Simulation summary

* TS2 (Ga–P hydrolysis by H2O, GaP model cluster Ga(OH)2(H2O)-PH2, aqueous phase), 6 further explicit waters, in pure water, hydrolysis; at this point: Ga-P breaks: ωB97M-V/SMD//B3LYP-D4 bond order (Wiberg) of the Ga–P linkage to the departing fragment 0.20, IAO-derived charge of the gallium center 1.31 e, intrinsic atomic orbital (IAO) charge of the departing phosphorus 0.12 e
* amorphous WO3 with 4.1 OH per nm² (a model of tungsten's native oxide), reaction O-H* + MoCl5 → O-MoCl4* + HCl at a full inhibitor layer of bis(dimethylamino)dimethylsilane (bound by SiMe2(NMe2)2 + 2 H* → SiC4H13N* + C2H7N; 2.0 per nm²), less one molecule per cell,, 1.46 nm² cell, gas at 10 Pa: transition-state theory on HSE06-D3(BJ)//r²SCAN+rVV10 (remark: not checked against measurements; a structure isn't fully relaxed; from a constrained structure, not a true saddle; one patch of a glass that a learned potential made; with estimated vibrations) k_B T² d ln k/dT for the reaction from the adsorbed state at 400 °C 0.03 eV, log10 of the rate constant from the adsorbed state in s⁻¹ at 400 °C 12.9, log10 of the reactive sticking probability at 400 °C 0.0
* tetragonal (P42/nmc) ZrO2, clamped to the polar phase's (101) plane at +2% biaxial strain, in its own lowest orientation: DFT (LDA) (remark: not checked against measurements) shortest pseudocubic lattice parameter 5.034 angstrom, middle pseudocubic lattice parameter 5.117 angstrom, maximum pseudocubic lattice parameter 5.146 angstrom
* gaseous NHF2, name: difluoroamine: ωB97M-V//ωB97X-D3(BJ) positive-ion energy change on relaxing from the neutral's geometry -1.09 eV
* Al3/Rh(111), lowest form found, unreacted with the surface: DFT-PBEsol (remark: the same calculation in r2SCAN+rVV10 missed its lab check) island binding energy per atom with respect to well-separated adatoms (> 0 if bound) 0.16 eV, energy to remove one atom from the cluster as an isolated adatom 0.40 eV, ΔE per atom relative to bulk metal -1.10 eV, E_bind per atom, free-atom reference (positive = stable) 4.91 eV
* reaction MoCpCl* → Mo(Cp)* + Cl* on Mo(110): harmonic transition-state theory on r²SCAN+rVV10//rev-vdW-DF2 (remark: the same calculation in rev-vdW-DF2 missed its lab check on barriers) log10 of the forward rate constant in s⁻¹ at 200 °C 8.8, log10 of the forward rate constant in s⁻¹ at 300 °C 9.6, log10 of the forward rate constant in s⁻¹ at 400 °C 10.1, 300 °C reverse rate constant per site at unit coverages, log10(k/s⁻¹) 10.1
* gas-phase ligand exchange SiH3N(CH3)2 + Al(CH3)3 → SiH3CH3 + Al(N(CH3)2)(CH3)2: transition-state theory with Eckart tunneling on ωB97M-V//ωB97X-D3(BJ) (remark: not checked against measurements; overstated, as the saddle lies below the reactants) decadic logarithm of the fraction of reactive collisions in the infinite-pressure limit at 100 °C -8.6, decadic logarithm of the fraction of reactive collisions in the infinite-pressure limit at 200 °C -8.3, decadic logarithm of the fraction of reactive collisions in the infinite-pressure limit at 300 °C -8.0, decadic logarithm of the fraction of reactive collisions in the infinite-pressure limit at 400 °C -7.8
* beta-Si3N4 [P6_3/m, No. 176], Fe_i defect, net spin 3 μB at charge +1 and 2 μB at charge 0: hybrid DFT (HSE06) (1+/0) donor level above the valence band 4.70 eV, (1+/0) donor level below the conduction band 1.07 eV
* Σ11 (113)[1-10] symmetric tilt grain boundary in bcc W: DFT (r2SCAN) (remark: this method missed its lab check) grain boundary energy (γ_gb) 2.599 J/m2, excess volume per unit area 0.32 angstrom
* Si, Re_Si defect, net spin 1 μB at charge 0 and 0 μB at charge -1: hybrid DFT (HSE06) (remark: such values missed their lab check) emission FWHM at 0 K for electron capture in charge state 0 0.11 eV, emission linewidth at 0 K for hole capture by the -1 charge state 0.11 eV
* HfSiO4 [I41/amd], vacancy of Si, net spin 1 μB at charge -1 and 2 μB at charge -2, in a metastable form at charge -2: DFT (r2SCAN) (remark: one charge is never the lowest (negative U); a lower electronic state was found) mass-weighted structural difference ΔQ = (Σ m_i ΔR_i²)^½ between charge states -1 and -2 3.46 amu^½ Å, peak atomic displacement for the -1/-2 charge-state pair 0.17 angstrom
* InGaZnO4 (amorphous, low density, 5.24 g/cm³), O atom (bonded to 2 In and 1 Ga; 3.96 Å from the defect) at an O vacancy (charge +2; the missing O was bonded to 1 In, 1 Ga and 1 Zn; nearest metals Zn at 2.2 Å, Ga at 3.0 Å, Zn at 3.4 Å, In at 3.4 Å and Zn at 3.4 Å): LAK on r²SCAN geometries (remark: such values missed their lab check; a learned potential made the glass; the structure isn't a minimum in HSE06; includes a lasting rearrangement of the glass) C_Q (e²qQ/h) of ¹⁷O 4.67 MHz
* MgO, As_Mg defect, charge +1, no free-carrier scattering, 1e20 defects/cm³: PBEsol (partly with r²SCAN force constants) + T-matrix and Boltzmann transport (remark: the same calculation in r2SCAN missed its lab check on dopants that give free carriers; the defect's scattering is probably a little low) κ_L (300 K, defect IFC perturbation only) 47.4 W m⁻¹ K⁻¹
* the gas-phase abstraction ZnCl2 + H → ZnCl + HCl: ωB97X-D3(BJ) ΔS‡(298 K, 1 bar) relative to separated reactants on the doublet surface -72.2 J/(mol K), ΔE_ZPE (doublet TS minus separated reactants) 7.6 kJ mol⁻¹
* clean Si(001)-2×1, reaction 2 P (top layer) → P2(g) + a dimer vacancy (desorption of a group V dimer) at the two atoms of one dimer (bare P and bare P), 2.36 nm² cell: RPBE//r²SCAN+rVV10 (remark: not checked against measurements; its electronic state is in doubt) overall reaction energy, products separated 4.10 eV
* a-SiO2 with 4.1 Si-CH3 groups/nm², etch step (*O)3Si(CH3) + HF(g) + HF(g) → (*O)3SiF + CH4(g) + HF(g) (HF replacing CH3, with a second HF as the proton's relay), at the Si that starts bonded to O at 1.61, O at 1.64, O at 1.66 and C at 1.84 Å, whose 1.84 Å bond breaks, 1.45 nm² cell: transition-state theory on r²SCAN+rVV10 (remark: this method missed its lab check on barriers; a higher saddle may lie on the way; may include the release of crowding strain; one patch of a glass that a learned potential made; one site of one small amorphous model) log₁₀ of the surface reaction rate constant k (s⁻¹) from the adsorbed state at 25 °C -26.8, log₁₀ of the surface reaction rate constant k (s⁻¹) from the adsorbed state at 250 °C -10.5, log₁₀ of the surface reaction rate constant k (s⁻¹) from the adsorbed state at 600 °C -1.9
* sphalerite-structure Al0.75Sc0.25N:Ga (50 at.% of cations), stress-free, one quasi-random Ga24Sc12Al12N48 cell: DFT-PBEsol (remark: not checked against measurements) energy referenced to the wurtzite polymorph 60.5 meV per formula unit
* N_Si in free-standing monolayer WSi2N4: r²SCAN+rVV10 + SOC (remark: an unsure charge correction; such values missed their lab check) (1−/2−) double acceptor level above the valence band 1.74 eV, (1−/2−) double acceptor level below the conduction band 0.48 eV, (-1/-2) transition level referenced to vacuum -3.47 eV
* Ta(NH3)Br4* → Ta(HBr)(NH2)Br3* on the N-terminated ε-TaN(10-11) surface: optB88-vdW//rev-vdW-DF2 (remark: this method puts whole depositions too far uphill) ΔE_rxn (species adsorbed separately) 1.27 eV
* gas-phase dissociative ionization e⁻ + AlMe2(vinyl) → AlMe2⁺ + C2H3 + 2 e⁻: CCSD(T)//ωB97X-D3(BJ) (remark: not checked against measurements) thermochemical threshold at 0 K 10.12 eV
* Ru(0001)-(2×2) with 0.25 ML of O in hcp sites, N atom (bonded to H, C and N) of intact adsorbed benzotriazole, coverage 0.99 per nm²: PBEsol ΔSCF on r²SCAN+rVV10 geometries (remark: not checked against measurements) core-level N 1s binding-energy shift (relative to N bonded to H, C and N in gaseous benzotriazole, after adding the adsorbate-free surface's work function) -1.11 eV
* gas-phase dissociative electron attachment e⁻ + CF3COMe → CF3 + CH3CO⁻, parent molecule: 1,1,1-trifluoroacetone: CCSD(T)//ωB97X-D3(BJ) (remark: not checked against measurements) thermochemical threshold at 0 K 3.20 eV
* chd adsorbed on Al-terminated γ-TiAl(110), chd: 1,3-cyclohexadiene: detailed balance with unit sticking on r²SCAN+rVV10//rev-vdW-DF2 (remark: the same calculation in rev-vdW-DF2 missed its lab check on binding energies; the slab's lower magnetic state isn't used) common logarithm of the desorption rate coefficient k_des in s⁻¹ at 200 °C 9.4, common logarithm of the desorption rate coefficient k_des in s⁻¹ at 300 °C 10.5, common logarithm of the desorption rate coefficient k_des in s⁻¹ at 400 °C 11.2
* rearranged, initially bare monoclinic HfO2(001) surface at an adsorbed HBr coverage of 8.5 nm⁻², removal of one surface atom as HfBr4(g), 1.05 nm² cell: HSE06//r²SCAN+rVV10 (remark: not checked against measurements; a rebuilt layer, which a real surface needn't reach; an upper bound) E_rem, lowest value among the sites found, any ligands sourced from the surface 0.84 eV
* surface-bound Mo((CH3)3CN) on Mo3Si (110), Si-terminated: rev-vdW-DF2 (remark: this method missed its lab check) formation energy referenced to solid Mo and gas-phase CH4, NH3 and H2 2.57 eV
* Mg-doped polar orthorhombic ZrO2 (Pca2₁) with Mg on 3.12% of cation sites and charge-compensating vacancies on 1.56% of O sites, (001) film at -2% biaxial strain, one quasi-random Zr31MgO63 cell, single domain, axis 1 the long one and 3 along the polarization as counted from fluorite: DFT (LDA) (remark: not checked against measurements) elastic stiffness constant C11 430 GPa, elastic stiffness constant C22 389 GPa, elastic stiffness constant C33 412 GPa, elastic stiffness constant C23 154 GPa, elastic stiffness constant C13 148 GPa, elastic stiffness constant C12 208 GPa
* gas-phase dissociation CH2Ph → C7H6 (SMILES [CH]c1ccccc1) + H, parent molecule: benzyl radical: r²SCAN-D4//ωB97X-D3(BJ) (remark: not checked against measurements; a ground state's spin is unsure) bond dissociation energy D_0 4.55 eV
* β-ZrF4(100) with one added ZrF4 unit, reaction Zr(NMe2)* + F* + HNMe2(g) → Zr(NMe2)2* + HF(g) at the added Zr atom (originally bonded to 6 F), 1.54 nm² cell: ωB97M-V//r²SCAN+rVV10 (remark: not checked against measurements; a state may be metastable) energy change on ligand uptake 1.04 eV
* OH-terminated amorphous Al2O3 (7.2 OH nm⁻²), reaction O-H* + Mo(NtBu)2(NMe2)2 → O-Mo(NtBu)2(NMe2)* + HNMe2 (Mo(NtBu)2(NMe2)2 = bis(tert-butylimido)bis(dimethylamido)molybdenum) at a full inhibitor layer of acetylacetone (enol) (bound by Hacac + OH* → C5H7O2* + H2O; 3.6 per nm²), 1.11 nm² cell, gas at 10 Pa: transition-state theory on r²SCAN+rVV10 (remark: not checked against measurements; a surface atom is drawn up, over an unknown barrier; an unconfirmed saddle; crowded by its periodic images; one patch of a glass that a learned potential made; the slab has a lower form; with estimated vibrations) k_B T² d ln k/dT for the reaction from the adsorbed state at 250 °C 1.50 eV, log10 of the first-order pre-exponential factor for reaction of the adsorbed species in s⁻¹ at 250 °C 10.1, log10 of the rate constant from the adsorbed state in s⁻¹ at 250 °C -4.4
* Al-N bond-breaking step in wet etching by aqueous HF2⁻ (with AlN in alkali modeled as the [Al(OH)3-NH2]⁻ cluster), 3 further explicit waters, etchant at 1 mol/L, a path on which the metal first binds the new group: ωB97M-V/SMD//B3LYP-D4 (remark: this method missed its lab check; the change with temperature is unreliable; continuum solvation is poor at so high a charge; the metal has fewer neighbors than in many solids, so may react far more easily than its film; the metal may hold too few waters; ωB97M-V's barriers on metals are below measured ones) Gibbs energy of activation at 80 °C taken as the largest increase from the reactants or any preceding minimum 13.1 kJ mol⁻¹, decadic logarithm of the Eyring–Polanyi rate per bond in s⁻¹ at 80 °C with etchant at 1 mol dm⁻³ 10.9
* gas-phase dissociation Ta(NEt)Cl3⁺ → Ta(NEt)Cl2⁺ + Cl: ωB97M-V//ωB97X-D3(BJ) (remark: not checked against measurements) dissociation energy (T = 0 K) 3.49 eV
* N2H4(ads) → NH2NH(ads) + H(ads) on TiN(100) with mixed N/Ti termination: harmonic transition-state theory on RPBE//rev-vdW-DF2 log10 of the forward rate constant in s⁻¹ at 200 °C 5.8, log10 of the forward rate constant in s⁻¹ at 300 °C 7.0, log10 of the forward rate constant in s⁻¹ at 400 °C 7.8, 300 °C reverse rate constant per site at unit coverages, log10(k/s⁻¹) 7.7, log10 of the reaction probability per incident gas molecule at 300 °C -8.3